Calculated properties

## PbSn2ZnSe2S2 (#8)
DFT (r2SCAN) results
static k value: 23.4

## FeRu3Ga12 (Amm2), +1.2% biaxial strain in the (001) plane
evGW0@r2SCAN results
computed lowest direct band-gap energy E_dir: 0.444 eV

## MgHg2S3 (#156)
DFT-PBEsol results
C44: 14.23 GPa
Poisson's ratio (Voigt–Reuss–Hill average): 0.375
longitudinal wave speed c_L in a polycrystal: 3.687 km/s
speed of sound (shear waves, polycrystal): 1.650 km/s
Debye temperature Θ_D from the average sound velocity: 191.0 K

## Rb2LiInBr2Cl4 (#2)
DFT (r2SCAN) results
calculated density: 3.388 g cm⁻³
nearest-neighbor distance averaged over all atoms: 2.723 Å
lattice parameter a: 6.406 Å
cell parameter along the b axis: 7.255 Å
lattice constant c: 7.284 Å
mean bond length between the Rb site and its 6 nearest neighbours: 3.545 Å

## Hg4SeS2Te (#6)
DFT-PBEsol results
maximum zone-centre phonon frequency ω_max of the modelled cell: 248.5 cm-1
mixing enthalpy with respect to Amm2 Hg4S3Te and Amm2 Hg4Se3Te: 4.225 meV atom⁻¹

## HfAuIn (#216)
PET-OMAD-S (machine-learned potential) results
remark: without LO-TO splitting
highest optical phonon frequency at Γ: 163 cm-1

## Sn3MnO (#221)
DFT (r2SCAN) results
wavenumber of the lowest-lying optical phonon at the Brillouin zone centre (negative if imaginary): -114.8 cm-1

## Ru2FePd5 (#139)
hybrid DFT (HSE06) results
remark: not the ground state; doubtful
volume per atom: 14.7 A^3/atom

## MoPt2-type WPt2, under biaxial strain of +2% in the (001) plane
DFT (r2SCAN) results
wavenumber of the lowest-lying optical phonon at the Brillouin zone centre (negative if imaginary): 99.49 cm-1

## Zn4Al (Cmmm)
DFT-PBEsol results
wavenumber of the lowest-lying optical phonon at the Brillouin zone centre (negative if imaginary): -65.21 cm-1

## TaMoW6 (#65)
BLYP results
volume per atom: 16.9 A^3/atom

## K2TeO3 (potassium tellurite) (#150)
DFT-PBEsol results
bulk modulus K: 25 GPa

## ordered Ga0.5Al0.5N (#8)
SevenNet-0 (machine-learned potential) results
volume per atom: 11.2 A^3/atom

## CdAu2Sn (Fm-3m)
r2SCAN+rVV10 results
formation enthalpy: -0.04 eV per atom

## Be2TeO (P-4m2)
DFT-PBEsol results
remark: doubtful: the cell and its end members may not have kept one structure
mixing enthalpy with respect to F-43m BeTe and F-43m BeO: 668.3 meV atom⁻¹

## Ga5P2AsSb2 (#160), using the In5P2AsSb2 cell parameters
DFT (r2SCAN) results
nearest-neighbor distance averaged over all atoms: 2.606 Å
mean bond length between the Ga site and its 4 nearest neighbours: 2.691 Å

## Ca3SeC3 (P-6m2)
SevenNet-l3i5 (machine-learned potential) results
volume per atom: 19.2 A^3/atom

## Ir4Co (#166)
DFT-PBEsol results
wavenumber of the lowest-lying optical phonon at the Brillouin zone centre (negative if imaginary): 72.87 cm-1

## Pd3Si2 (R-3m), +2.4% biaxial strain in the (0001) plane, other dimensions held
DFT (r2SCAN) results
wavenumber of the lowest-lying optical phonon at the Brillouin zone centre (negative if imaginary): 53.17 cm-1

## LaNiZnGe2 (#119), using the LaPdZnGe2 cell parameters
DFT-PBEsol results
intrinsic resistivity at 300 K: 31.9 μΩ-cm

## Mg2HfZrCu4 (#123)
SCAN+rVV10 results
remark: doubtful: it includes the strain energy of another functional's geometry
formation enthalpy: -0.23 eV per atom

## K2Li2SeTe (#99), +2.4% [110] uniaxial strain
DFT (r2SCAN) results
remark: without LO-TO splitting
highest optical phonon frequency at Γ: 344 cm-1

## Sr2N2Cl (#15), under biaxial strain of -3% in the (001) plane
MACE-MPA-0 (machine-learned potential) results
remark: without LO-TO splitting
highest optical phonon frequency at Γ: 1288 cm-1

## LaCoSi3 (Fmm2)
DFT (r2SCAN) results
volume per atom: 16.7 A^3/atom

## IrOI2 (#71)
r2SCAN+D3(BJ) results
remark: doubtful; without LO-TO splitting
highest optical phonon frequency at Γ: 773 cm-1

## Y3SbAsSe (C2)
OFR2 results
volume per atom: 25.4 A^3/atom

## AlGaSnI6 (#146), uniaxial [1-100] strain of +1%, laterally clamped
r2SCAN50 results
computed lowest direct band-gap energy E_dir: 5.038 eV

## BaCrF6 (#148)
DFT-PBEsol results
net magnetization: 0.25 μ_B/atom

## Zr3Ti6CN2 (#12)
hybrid DFT (HSE06) results
remark: without LO-TO splitting
highest optical phonon frequency at Γ: 666 cm-1

## TiMo2Sb (#131)
DFT-PBEsol results
wavenumber of the lowest-lying optical phonon at the Brillouin zone centre (negative if imaginary): 110.0 cm-1
300 K lattice-scattering resistivity in the basal plane: 20.78 μΩ-cm
c-axis resistivity due to electron-phonon scattering at 300 K: 46.32 μΩ-cm
λ_ep: 0.435
electronic MFP λ_e (T = 300 K): 5.200 nm

## ordered Ba0.75Sr0.25O (#221)
WC results
volume per atom: 20.1 A^3/atom

## HfZrMoGa (#99)
DFT (LDA) results
average DOS within approximately ±0.2 eV of the Fermi level: 0.603 states/eV per atom
average electron speed at the Fermi level: 4.047 10⁵ m/s